Simulation summary

the sodium calcium silver antimonide NaCa2AgSb2 (Pmn2_1, no. 31) was studied in DFT-HSE06, where its enthalpy of formation equals -0.83 eV atom⁻¹.
Within r2SCAN+rVV10, D022-TiGa3 is found to have a magnetization M of 0.00 μ_B/atom.
intermetallic SrCu (Cmcm, no. 63) was studied in DFT-PBEsol, where its density equals 4.65 g cm⁻³ and its N(E_F) equals 0.57 per eV per atom.
ZnV2TeO8 (P-4) (wavelength: 1064) was studied in crystal optics for second-harmonic generation (r2SCAN's bands, shifted to HSE06's gap), where its SHG walk-off angle (best PM direction, 1064 nm fundamental) equals 3.9 °, its birefringence value (Δn) at λ = 1064 nm equals 0.125 and its minimum phase-matchable second-harmonic wavelength λ_SH equals 337 nm.
intermetallic Pd3Cd4Ga (I4/mcm, no. 140) was studied in DFT-r2SCAN, where its enthalpy of formation equals -0.37 eV atom⁻¹.
Within DFT-r2SCAN, the lanthanum nickel tin hydride LaNiSnH2 (P6_3/mmc, no. 194) is found to have a magnetization M of 0.00 μ_B/atom.
Within r2SCAN+rVV10, scandium triiodide (P6_3/mcm, no. 193) is found to have a cell volume per atom of 39.2 A^3/atom.
Within PBEsol, harmonic, MgRh2Al (Fm-3m) is found to have a lowest Γ-point optical phonon frequency (PBEsol, negative if imaginary) of 194 1/cm, a highest Γ-point phonon frequency without LO-TO splitting (PBEsol) of 346 1/cm, a PBEsol frequency of the softest cell-doubling mode (negative values denote imaginary modes) of 128 1/cm, a PBEsol frequency of the most unstable phonon mode (negative, or 0 if no mode is unstable) of 0 1/cm, a PBEsol highest phonon frequency ω_max of 378 1/cm and an average phonon wavenumber in GGA-PBEsol of 230 1/cm.
Within DFT-PBE, Pt2TeCl2 (Ibam, no. 72) is found to have a cell volume per atom of 29.1 A^3/atom.
the strontium platinum arsenide SrPt3As (P4mm, no. 99) was studied in PBEsol with the coupling to phonons, where its γ equals 18.45 mJ/(mol K²).
Within DFT-r2SCAN, ordered In0.5Al0.5F2 (I4/mcm, no. 140) is found to have an enthalpy of formation of -3.17 eV atom⁻¹.
the cesium zinc chloride CsZnCl3 (Amm2, no. 38) was studied in DFT-r2SCAN, where its enthalpy of formation equals -1.78 eV atom⁻¹.
intermetallic Sc2MgFe (P4/mmm, no. 123) was studied in DFT-r2SCAN, where its density equals 3.51 g cm⁻³, its ΔE vs. competing phases equals 48 meV/atom, its atomisation energy per atom equals 3.64 eV atom⁻¹ and its N(E_F) equals 0.77 per eV per atom.
Na2Mg2Br3Cl3 (R3, no. 146) was studied in derived from a switching path (energies and Berry phases in r2SCAN), where its ideal switching field normalised to the depolarisation field P/ε0 equals 6.94 % and its polar well depth as a percentage of the barrier height equals 100 %.
Th2CO (R-3m) was studied in DFT-r2SCAN, where its magnetization M equals 0.00 μ_B/atom.
Within DFT-r2SCAN, intermetallic CaIrSn2 (Cmcm, no. 63) is found to have a magnetization M of 0.00 μ_B/atom.
Within r2SCAN+rVV10, H20Si17O7F14 (P1, no. 1) is found to have an enthalpy of formation of -1.55 eV atom⁻¹.
Within r2SCAN+rVV10, RbTa3O6 (P-62m) is found to have a maximum magnetic moment on an individual atom of 0.18 μ_B, a spontaneous magnetization of 0.00 T and an energy change from FM to the most stable non-FM ordering of -65 meV per magnetic atom.
Within DFT-r2SCAN, Na3AsTe3 (R3m, no. 160) is found to have a calculated band gap of 0.87 eV.
BaNi2Ge2 (I4/mmm) was studied in DFT-r2SCAN, where its transport spin polarization (negative if minority spins dominate) equals 0.0 %, its minimum plasma frequency over all directions equals 3.21 eV, its largest plasma energy ħω_p along any direction equals 5.11 eV, its resistivity scaling figure of merit ρ_0 × λ equals 13.8 10⁻¹⁶ Ω m², its ρ_0λ along the optimal transport axis equals 10.8 10⁻¹⁶ Ω m² and its product of bulk resistivity and mean free path along the least favourable axis equals 30.5 10⁻¹⁶ Ω m².
intermetallic CsHg2 (Imma, no. 74) was studied in DFT-PBEsol, where its enthalpy of formation equals -0.25 eV atom⁻¹.
potassium pentavanadate (P31m, no. 157) was studied in DFT-r2SCAN (remark: without LO-TO splitting), where its ω_max(Γ) equals 1012 1/cm.
Within r2SCAN+rVV10, the rubidium platinum phosphide Rb2PtP2 (Cmcm, no. 63) (remark: without LO-TO splitting) is found to have an ω_max(Γ) of 505 1/cm.
KNa2Li(SO4)2 (P3, no. 143) was studied in r2SCAN, of the electrons alone, at long wavelengths, where its real part of the refractive index equals 1.508 and its birefringence equals 0.005.